First-principles data

Formula	Case	Method	Remark	Result
(101) face of alpha-cristobalite SiO2 carrying 4.9 hydroxyls per square nanometre as single silanols	Hf atom (in C6H19BHfN3O2; bonded to 3 N and O, and to O of the surface) of the adsorbed product of the step B-O-H* + Hf(NMe2)4 → B-O-Hf(NMe2)3* + HNMe2 (earlier: BCl3 binds at O-H and loses Cl as HCl, then H2O replaces the grafted group's Cl with OH, releasing HCl (twice)), θ = 0.61 nm⁻²	PBEsol ΔSCF on r2SCAN+rVV10 geometries	not checked against measurements; the product may have lower forms; less sure for a transition metal in a compound	BE(Hf 4f7/2) − BE(Hf 4f7/2, Hf bonded to 4 N in gaseous Hf(NMe2)4) 0.63 eV
Al(acac)(CH3)2 adsorbed on Rh(111)	acac: acetylacetonate	optB88-vdW//rev-vdW-DF2	the same calculation in rev-vdW-DF2 missed its lab check; a bond is so stretched that an adsorbate may be little more than its pieces; some starts fell apart, so it may be short-lived	energy of adsorption (negative = exothermic) -2.07 eV; formation energy ΔE_f with respect to solid aluminum and gaseous CH4, H2O and H2 2.24 eV
monoclinic (P21/c) ZrO2 with Er on 6.25% of the cation sites and compensating vacancies on 1.56% of the O sites	clamped to the polar phase's (001) plane at -2% biaxial strain, in its own lowest orientation, one quasi-random Zr30Er2O63 cell	LDA	not checked against measurements; 4f levels left out	calculated VBM–CBM gap (counting any defect levels) 3.55 eV
Si4O5N2 on (001)-oriented Si	Si atom (bonded to 1 O at 1.70 Å and 2 Si at 2.44 to 2.46 Å; 1.3 Å from the defect's centre; 1.7 Å into the Si from the interface) at a Si vacancy (charge 0; 0.6 Å into the Si from the interface) in a stack	PBEsol ΔSCF on HSE06 geometries	atoms' shifts narrowly missed their lab check; one small model of the interface; atoms move off their sites; the frozen core made Si's shifts 12% too large in test molecules	Si 2p CLS vs. the average BE inside defect-free Si 1.31 eV; Si 2p initial-state shift with respect to the average binding energy in the interior of the silicon without the defect 1.33 eV; core-hole relaxation contribution to the Si 2p photoelectron binding-energy shift, with zero at the mean line inside the defect-free silicon -0.02 eV